First-principles data

With GGA-PBEsol, we obtain for ordered Sn0.75Ge0.25O2 [#12] (+3% biaxial strain in (001), no Poisson relaxation) (remark: doubtful) an energy relative to the unstrained cell of 27.14 meV/atom.
Calculations on ordered HgS0.625Se0.375 [#156] (-0.8% [0001] uniaxial strain) with GGA-PBEsol yield an energy relative to the unstrained cell of 0.355 meV/atom and a uniaxial stress, positive in tension of -0.501 GPa.
With PBE+D3, we obtain for InGa3Sb4 [Pmm2] (+5.4% shear strain between [001] and [100]) an energy relative to the unstrained cell of 9.454 meV/atom and a shear stress of 1.837 GPa.
With GGA-PBE, we obtain for Cd2ZnS2Se [#156] (shear strain of +2.25% between the [0001] and [1-100] directions) an energy relative to the unstrained cell of 0.673 meV/atom and a shear stress of 0.379 GPa.